First-principles data

r2SCAN+rVV10 gives the point defect Zr_Sb (site 2 of 2) in hexagonal GeSb4Te7 (space group P-3m1, #164) (1 in every 16 substituted) a substitution energy of -1.82 eV. LDA gives the point defect Na_Pb in massicot (PbO) (1 in every 16 substituted) (remark: doubtful: it includes the strain energy of another functional's geometry) a substitution energy of 0.73 eV. r2SCAN gives Al substituting for Ge in ZnInGeN3 (space group P21) (1 in 6) a substitution energy of -0.76 eV. PET-OMat-S (machine-learned potential) predicts that Co substituting for Fe in Zr2Nb3Fe (space group R-3m) (1 in 4) has a substitution energy of -0.09 eV. PBEsol predicts that Sb substituting for B in AgBC4N4 (space group P-43m) (1 in 4) has a substitution energy of 3.95 eV. vdW-DF-cx gives the point defect W_Mo in TaMoS3Te (space group P2/m, #10) (1 in every 4 substituted) (remark: doubtful: it includes the strain energy of another functional's geometry) a substitution energy of 0.32 eV. r2SCAN+SOC gives the point defect Ir_In in A15 Nb3In (1 in every 8 substituted) (remark: doubtful) a substitution energy of -1.76 eV. PBEsol gives the point defect Ca_Zn in ZnWO4 (space group P2/c, #13) (1 in every 4 substituted) a substitution energy of -3.78 eV. SG4 predicts that the point defect Pb_Ag in SrLa2Ag2Al7 (space group C2/m, #12) (1 in every 6 substituted) (remark: doubtful: it includes the strain energy of another functional's geometry) has a substitution energy of 0.84 eV. vdW-DF3-opt2 gives the point defect Pb_Ga in Ta10Ga6C (space group P-31m, #162) (1 in every 12 substituted) (remark: doubtful: it includes the strain energy of another functional's geometry) a substitution energy of 2.26 eV. HSE06 gives the point defect Se_F (site 1 of 3) in Cs3YF6 (space group P-1, #2) (1 in every 18 substituted) a substitution energy of 5.06 eV. PET-OMat-S+D3(BJ) (machine-learned potential) gives the point defect S_As in CuGa3As2Te2 (space group P-4m2, #115) (1 in every 8 substituted) a substitution energy of -0.09 eV. SevenNet-0 (machine-learned potential) gives the point defect Cl_O (site 2 of 6) in Ca4LaB3O10 (space group Cm, #8) (1 in every 20 substituted) a substitution energy of 3.49 eV. r2SCAN+D3(BJ) predicts that the point defect Re_Ag in tetragonal AgInSe2 (1 in every 10 substituted) (remark: doubtful) has a substitution energy of 3.94 eV. r2SCAN gives the point defect Ge_In (site 2 of 6) in In6NP3As2 (space group Pm, #6) (1 in every 12 substituted) a substitution energy of 0.66 eV. PBEsol predicts that the point defect Cd_Mg in zincblende MgSe (1 in every 27 substituted) has a substitution energy of 1.30 eV.